| formula | space group | functional | net moment [μB/atom] |
|---|---|---|---|
| tetragonal Pd$_5$Te$_4$ | P4/mmm | r²SCAN+rVV10 | 0.00 |